Computed values

compound, space group, system, theory, remark, result
tetragonal SrTiO3, -, "Ag at the Ti position, charge -2, spin 1/2, about Ci symmetry, nucleus: Sr with 12 O at 2.54 to 3.13 Å, 3.41 Å from the atom with the most spin, mean of 4 alike", PBEsol on HSE06 geometries, some of the distortion may be the host's own; the isotropic part lacks core polarization, ⁸⁷Sr Fermi contact constant a 0.55 MHz; b(⁸⁷Sr) (hyperfine convention A∥ = a + 2b) -0.03 MHz
amorphous In-Ga-Zn-O (In:Ga:Zn = 3:2:1), -, "O atom (neighbours Ga at 1.87 Å (which has 4 O), Ga at 1.93 Å (4 O), In at 2.13 Å (6 O); 1.46 Å from the defect) at an O vacancy (charge +2; the missing O was bonded to 1 In and 2 Ga; nearest metals Ga at 1.7 Å, In at 2.4 Å, Ga at 2.9 Å, Ga at 3.0 Å and In at 3.4 Å), broadening of 1 eV, energy axis shifted so the ZnO peak matches experiment", r2SCAN with a full core hole, such values missed their lab check; a learned potential made the glass; includes a lasting rearrangement of the glass, onset energy of the oxygen K-edge NEXAFS spectrum at the 0.25 Mb level 532.30 eV; O K-edge absorption centroid position in the 528–548 eV window 538.23 eV; O K-edge XANES peak energy (peak 1 of 2) 534.5 eV; O K-edge NEXAFS peak energy (2nd peak out of 2) 536.6 eV
ferroelectric SrBi2Ta2O9, -, Hf at the Sr position, DD-RSH-CAM + a hydrogenic model with r2SCAN's band mass, "spin-orbit coupling matters here, and is left out; less sure for a partly filled d or f shell", (1+/2+) defect level above the top of the valence band 4.43 eV; (1+/2+) defect level below the bottom of the conduction band 0.00 eV; (0/1+) defect level above the top of the valence band 4.43 eV; (0/1+) defect level below the bottom of the conduction band 0.00 eV
CH3CH2I* → C2H5* + I* on Ir(111) already carrying 2.9 × 10¹⁴ CH2CHCH2/cm², -, lateral cell area: 1.03 nm², optB88-vdW//rev-vdW-DF2, "the same calculation in rev-vdW-DF2 missed its lab check on clean surfaces' barriers; the program warned about an electronic state; the layer rearranges into a higher form than its reference, and a lower one may exist", "energy barrier for the surface reaction from the adsorbed initial state 0.61 eV; reverse activation energy relative to the separately adsorbed products 1.75 eV; ΔEa,app (covered − clean), with gas-phase reference states 0.71 eV"
bixbyite In2O3, Ia-3, "Si on In's site next to Si on In's site, charge +2, C1 symmetry, local vibrational mode: the 8th highest of 8 found about its light atoms, mainly a stretch of O-Si", r²SCAN, "its lab check passed, but had no case like this; further local modes may be missing", harmonic wavenumber ν̃ 697 cm-1; ω_harm (both defect Si atoms as ³⁰Si instead of ²⁸Si) 693 cm-1
Ruddlesden-Popper Ba5Hf4O13, -, "stress-free, space group Ccce, the ideal Ruddlesden-Popper cell's axes a ≤ b", LDA, the same calculation in r2SCAN+rVV10 missed its lab check; its symmetry isn't settled, frequency of the a-polarised soft phonon 105 cm-1; frequency of the soft mode polarized along b 105 cm-1; soft-mode frequency along the c axis 119 cm-1; soft-mode dielectric strength normalised to the sum over all polar phonons (E ∥ a) 0.23; relative contribution of the soft mode to the lattice dielectric constant along b 0.23; c-axis soft-mode contribution normalized to the c-axis ionic dielectric constant 0.32
reaction Ru(acac)2(CO)2* + H* → Ru(acac)(CO)2* + Hacac* on Ru(10-15) precovered with 8.9 H per nm², -, "1.69 nm² cell, Hacac: acetylacetone (enol), acac: acetylacetonate", rev-vdW-DF2, this method missed its lab check on clean surfaces' barriers; DFT didn't follow the whole path, "ETS − EIS, with the reactants adsorbed separately as the initial state 1.17 eV"
cubic diamond (C), -, "S substitutional neighboring a Mg substitutional, charge +1, spin 1/2, about C3v symmetry, nucleus: C with 4 C at 1.47 to 1.57 Å, 1.47 Å from the atom with the most spin, mean of 6 alike", r2SCAN on HSE06 geometries, -, Voronoi spin population of the atom -0.002 electrons
hydroxylated rutile-phase SnO2(110) bearing 4.7 terminal and 4.7 bridging OH groups per nm², -, "reaction O-H* + AlMe3 → O-AlMe2* + CH4 (first ligand exchange), lateral cell area of 1.29 nm²", r2SCAN+rVV10, other bonds change too; sensitive to the slab's thickness, TS distance between the H and C atoms that become bonded 1.50 Å; TS distance between the Al and O atoms that become bonded 1.84 Å; transition-state interatomic distance of the O–H bond broken in the reaction 1.17 Å; transition-state interatomic distance of the Al–C bond broken in the reaction 2.12 Å; lower bound on the imaginary mode frequency at the first-order saddle point 756 cm-1
pristine Mo(110) after an uptake of 1.2 S atoms nm⁻², -, "recoil ejection of Mo from the surface, outward normal recoil of Mo (10 Mo-Mo, 1 Mo-S surface bonds, depth 1.66 Å below the top atom), cell area 0.84 nm², 0 K", RPBE on r2SCAN geometries, the same calculation in r2SCAN missed its lab check on differences between elements' cohesive energies, neutral Mo removal energy at frozen geometry 7.05 eV
clean (101) face of TiO2 in the anatase structure, -, "surface Ti atom (bonded to 5 O, and to O of the adsorbate; 0.7 Å below the adsorbate-free surface's top heavy atom) beside intact adsorbed acetone, adsorption density 0.86 nm⁻²", HSE06 ΔSCF on r2SCAN+rVV10 geometries, less sure for a transition metal in a compound, EB(Ti 2p3/2) − EB(substrate Ti 2p3/2) 0.06 eV
the aqueous cleavage of the Ge-H bond of GeH2(SiH3)-H (a cluster model of SiGe) by acid hydrolysis with H3O⁺, -, "3 further explicit waters, etchant at 1 mol/L, direct path with no adduct", ωB97M-V/SMD//B3LYP-D4, this method missed its lab check, "Gibbs free energy of association of the separated reactants into the reactant complex at 25 °C 33.9 kJ/mol; Gibbs energy of activation Δ‡G from separated reactants (germanium–oxygen bond formation, germanium–hydrogen bond cleavage and 2 hydrogen transfers, T = 25 °C) 147.9 kJ/mol; ΔGPC relative to isolated reactants (T = 25 °C) 29.7 kJ/mol"
baddeleyite-type (P21/c) Hf0.5Zr0.5O2 with 3.12% of O sites left empty and no charge compensation of the vacancies, -, "epitaxial constraint: polar phase (001), biaxial strain -2%, orientation of lowest energy for this phase, 1 SQS, Hf16Zr16O62", r2SCAN+rVV10, -, effective number of nearest neighbors of Hf 6.7; mean interatomic distance from Hf to its bonded neighbors 2.110 Å; effective number of nearest neighbors of Zr 6.2; mean interatomic distance from Zr to its bonded neighbors 2.119 Å; effective number of nearest neighbors of O 3.4; mean interatomic distance from O to its bonded neighbors 2.114 Å
HfZrO4, Pc, "H in an interstitial position neighboring Y at the Zr position, polar orthorhombic, layer-by-layer Hf/Zr ordering on (001), defect charge +1, total spin 1/2, defect point group ≈ C1", r2SCAN on HSE06 geometries, "a lower, rearranged state exists", combined contribution of all hydrogen atoms to the net spin magnetisation 0.00 electrons; combined contribution of all hafnium atoms to the net spin magnetisation -0.03 electrons; combined contribution of all oxygen atoms to the net spin magnetisation 1.04 electrons; combined contribution of all yttrium atoms to the net spin magnetisation 0.00 electrons; combined contribution of all zirconium atoms to the net spin magnetisation -0.01 electrons
the reactant complex of the gas-phase protolysis InCl2I + HI → InClI2 + HCl, -, singlet, PW6B95-D3(BJ)//ωB97X-D3(BJ), not checked against measurements, ΔH(298 K) relative to separated reactants -27.5 kJ/mol
Ge, -, "Si substitutional neighboring a S substitutional, at the measured lattice, charge +1, spin 1/2, about Cs symmetry, nucleus: Ge with 3 Ge at 2.42 Å, with the most spin", r2SCAN on HSE06 geometries, -, Voronoi spin population of the atom 0.472 electrons
volume diffusion of hydrogen in aluminum, -, -, RPBE, the same calculation in r2SCAN missed its lab check, energy of substitutional H relative to the lowest-energy H configuration there 0.30 eV; excess energy of H on an interstitial site over the most favorable H configuration there 0.00 eV
Ar segregated at the Σ5 (310)[001] symmetric tilt grain boundary in fcc Cu, -, 0.81 nm² per solute atom, r²SCAN, not checked against measurements, "surface segregation energy from a substitutional site in bulk Cu, solute at its most stable site on either fracture surface (negative if bound) -6.05 eV"
α-Al2O3, R-3c, "Zn at the Al position neighboring C at the Al position, charge +3, spin 3/2, about C3 symmetry, nucleus: O with 3 Al at 1.86 to 1.94 Å, with the most spin, mean of 3 alike", DD-PBE0 on HSE06 geometries, a state with opposed spins is lower; the ground state is unsure, a_iso(¹⁷O) -17.1 MHz; ¹⁷O dipolar hyperfine coupling T (A∥ = a_iso + 2T) -41.6 MHz; electric quadrupole interaction constant eQV_zz/h of O-17 -13.8 MHz; Voronoi spin population of the atom 0.807 electrons
amorphous In-Ga-Zn-O (In:Ga:Zn = 1:3:6), -, "O atom (bonded to 1 Ga and 3 Zn; 3.34 Å from the defect) at an O vacancy (charge 0; the missing O was bonded to 4 Zn; nearest metals Zn at 1.6 Å, Zn at 1.8 Å, Zn at 1.8 Å, Zn at 2.9 Å and Zn at 3.1 Å)", r²SCAN, such values missed their lab check; a learned potential made the glass, electric quadrupole coupling constant C_Q of the O-17 nucleus 2.27 MHz; quadrupolar asymmetry parameter ηQ 0.56
bare GaN(10-10), -, "surface N atom (bonded to 3 Ga, and to Al of the adsorbate; 0.2 Å above the adsorbate-free surface's top heavy atom; one of 2 alike) beside reacted AlMe2Cl (split into CH3AlCl (on Ga and N) and CH3 (on Ga)), coverage 1.01 per nm²", PBEsol ΔSCF on r2SCAN+rVV10 geometries, "its lab check passed, but had no case like this; other products may be lower", BE(N 1s) relative to E_vac of the surface prior to adsorption (single-line experimental calibration) 401.90 eV; EB(N 1s) − EB(substrate N 1s) -0.18 eV
amorphous gallium-zinc oxide (5:1 Ga:Zn), -, "O atom (neighbours Ga at 1.82 Å (which has 4 O), Ga at 1.86 Å (4 O), Zn at 2.03 Å (4 O)), quenched, defect-free, sample ID 8, 1 eV broadening applied, energy calibrant: measured ZnO peak", r2SCAN with half a core hole, not checked against measurements; a learned potential made the glass, "O K-edge XAS peak cross-section (1st of 4 peaks) 0.83 Mb; cross section at the 2nd of 4 maxima in the O K-edge NEXAFS 1.15 Mb; O K-edge XANES intensity at the top of peak 3 of 4 (as a cross section) 0.98 Mb; σ_peak (O K-edge, peak 4 of 4) 0.46 Mb"
ZnO, -, "Si at the Zn position neighboring Ag at the Zn position, charge +2, spin 1/2, about C1 symmetry, nucleus: Zn with 4 O at 1.96 to 1.98 Å, 3.1 Å from the atom with the most spin", PBEsol on HSE06 geometries, -, Voronoi spin population of the atom 0.017 electrons
rearranged form of bare β-Si3N4(0001), -, "one impact of a neutral 50 eV Ar atom, incident along the normal, aimed at a point 0.1 Å from the middle of the widest gap between the top atoms, on a line that passes 0.24 Å from N 1.7 Å below the top and 1.54 Å from Si 1.9 Å below the top, slab at 0 K, depths below the host's highest atom, negative above it", r2SCAN molecular dynamics, "one trajectory, not a mean", E_kin of the slab at 0.8 fs 0.00 eV; E_kin of the slab at 5 fs 0.00 eV; E_kin of the slab at 9.2 fs 0.05 eV; E_kin of the slab at 13.7 fs 2.02 eV; E_kin of the slab at 19.3 fs 11.24 eV; E_kin of the slab at 27.8 fs 20.12 eV
amorphous indium-gallium oxide (3:1 In:Ga), -, "O atom (bonded to 2 In and 1 Ga; 3.16 Å from the defect) at interstitial H (charge -1; as H on metal; nearest metals In at 1.8 Å, In at 2.3 Å, Ga at 2.4 Å, Ga at 2.6 Å and Ga at 2.9 Å)", HSE06 on r2SCAN geometries, such values missed their lab check; a learned potential made the glass; it may ionize in a larger cell; usually not the lowest form at this charge, electric quadrupole coupling constant C_Q of the O-17 nucleus 4.93 MHz
H loss from C6H6* to give H* and cyclic CCHCHCHCHCH* on Pt(111), -, -, harmonic transition-state theory on r2SCAN+rVV10//rev-vdW-DF2, the same calculation in rev-vdW-DF2 missed its lab check on barriers, log10 of the forward rate coefficient in s⁻¹ at 200 °C -0.8; log10 of the forward rate coefficient in s⁻¹ at 300 °C 1.8; log10 of the forward rate coefficient in s⁻¹ at 400 °C 3.6; base-10 logarithm of the per-site reverse rate constant in s⁻¹ at 300 °C and unit coverages 6.7; reactive sticking coefficient at 300 °C (log10) 0.0
alpha-quartz SiO2, -, "H in an interstitial position neighboring S at the O position, charge 0, spin 1/2, about C1 symmetry, nucleus: H with 1 S at 2.21 Å, 3 O at 2.40 to 2.48 Å and 1 Si at 2.53 Å, part of the defect and with the most spin", PBEsol on HSE06 geometries, this charge is never the stable one, isotropic hyperfine constant a of the ¹H nucleus 1149 MHz; ¹H dipolar hyperfine coupling T (A∥ = a_iso + 2T) -3.15 MHz; Voronoi spin population of the atom 0.675 electrons
wet-chemical oxidation of the Ge-Si bond of the SiGe model cluster GeH(SiH3)(OH)-SiH3 by AcOOH with HF in water, -, "1 mol dm⁻³ preassociated etchant, 3 further water molecules treated explicitly, oxidation in more than one elementary step", ωB97M-V/SMD//B3LYP-D4, this method missed its lab check; ωB97M-V's barriers for Ge and SiGe are far above those from measured etch rates, gas-phase electronic energy component of the Gibbs free energy of activation at 25 °C 20.6 kJ/mol; continuum solvation contribution to the Gibbs energy of activation at 25 °C 0.4 kJ/mol; zero-point correction to the Gibbs free energy barrier at 25 °C 3.7 kJ/mol; thermal enthalpy component of the free energy barrier at 25 °C -2.2 kJ/mol; entropic contribution (−TΔS‡) to the Gibbs free energy of activation at 25 °C 58.5 kJ/mol
hydroxylated m-HfO2(001) at a bridging OH coverage of 7.6 nm⁻², -, "N atom (in C3H8HfN; bonded to 2 C and Hf) of the adsorbed product of the step O-H* + (O)2Hf(NEtMe)2* → (O)3Hf(NEtMe)* + HNEtMe (earlier: Hf(NEtMe)4 binds at O-H and loses NEtMe as HNEtMe, then the grafted group loses NEtMe as HNEtMe to another O-H), adsorption density 0.95 nm⁻²", PBEsol ΔSCF on r2SCAN+rVV10 geometries, not checked against measurements; the product may have lower forms, change in N 1s binding energy from its value for N bonded to 2 C and one Hf in tetrakis(ethylmethylamido)hafnium(IV) vapour -0.07 eV
water attack that cleaves the Hf–N bond of the oxidized hafnium nitride surface model HfF3-NH2 in an aqueous medium, -, "model with 3 extra explicit waters, bond hydrolysis in pure water", ωB97M-V/SMD//B3LYP-D4, "this method missed its lab check; the metal has fewer neighbors than in many solids, so may react far more easily than its film; the metal may hold too few waters; ωB97M-V's barriers on metals are below measured ones", gas-phase electronic energy component of the Gibbs free energy of activation at 25 °C 65.1 kJ/mol; continuum solvation contribution to the Gibbs energy of activation at 25 °C -26.5 kJ/mol; zero-point correction to the Gibbs free energy barrier at 25 °C 0.4 kJ/mol; thermal enthalpy component of the free energy barrier at 25 °C -2.0 kJ/mol; entropic contribution (−TΔS‡) to the Gibbs free energy of activation at 25 °C 5.2 kJ/mol
dissociation of adsorbed H2O2 into OOH* and H* on Rh(111) bearing 1.3 hexafluoroacetylacetonate per nm², -, "1.57 nm² cell, hfac: hexafluoroacetylacetonate", rev-vdW-DF2, "this method missed its lab check on clean surfaces' barriers; an adsorbed state may be short-lived; only an estimate, as no saddle converged; a reactant or product has no intact minimum", energy barrier for the surface reaction from the adsorbed initial state 0.87 eV
H3PO4-assisted hydrolysis of the Ge–Si bond in the SiGe cluster model Ge(SiH3)3-SiH3 in aqueous solution, -, "reactants plus 3 explicit H2O, etchant conc. 1 M, direct non-adduct route", ωB97M-V/SMD//B3LYP-D4, this method missed its lab check, "electronic energy of the reactant complex relative to the isolated reactants -28.3 kJ/mol; ΔEel of the TS relative to the separated reactants, concerted Ge-O formation, Ge-Si breaking and H transfer 154.1 kJ/mol; ΔE_elec of the product complex vs. separated reactants -1.8 kJ/mol"